First-principles data

When Ba₂ZnO₃ (space group Cmcm) is calculated with HSE06, the calculated direct band gap is 4.47 eV.

We ran r2SCAN on Ni₆AlP₂ (space group P-62m) and found that its net magnetic moment μ is 0.00 Bohr magnetons per atom.

We ran HSE06 on KMn4AsSe3 (space group Amm2) and found that its atomic volume is 29.3 A^3/atom.

When CsFe₂AuO₅ (space group Pmma) is calculated with r2SCAN+U, the crystal density is 5.68 g/cm^3 and the energy relative to the most stable decomposition products is 115 meV/atom.

We ran HSE06 on Ba(OH)Cl·2H₂O (space group P4/nmm) and found that its calculated direct band gap is 6.67 eV.

When Eu₄N₂HCl (space group R-3m) is calculated with r2SCAN (remark: the magnetic order is undecided), the net magnetic moment μ is 3.50 Bohr magnetons per atom.

We ran r2SCAN on Li₄CaZnFe₄O₁₀ (space group Cm) and found that its maximum local magnetic moment is 3.55 μ_B, its magnetisation μ0M is 0.00 T and its E(lowest non-FM order) − E(FM) is -285.8 meV per magnetic atom.

When MgFeV2O8 (space group P-1) is calculated with r2SCAN+U, the maximum local magnetic moment is 3.35 μ_B, the magnetisation μ0M is 0.00 T and the E(lowest non-FM order) − E(FM) is -10.3 meV per magnetic atom.

We ran PBEsol on UAsS (space group P4/nmm) and found that its PBEsol Eg of the non-f bands at the Hubbard-I valence is 0.0 eV.

We ran DD-r2SCANH with spin-orbit coupling on defect chalcopyrite mercury gallium telluride and found that its calculated VBM–CBM gap is 1.33 eV.

When CrClF₂ (space group I4₁/amd) (element: Cr) is calculated with r2SCAN+U+V, the average U value from linear response theory with r²SCAN is 5.57 eV and the r2SCAN linear-response inter-site V averaged over the ligands is 1.06 eV.

We ran HSE06 on palmierite-type Ba₃Nb₂O₈ and found that its calculated direct band gap is 6.22 eV.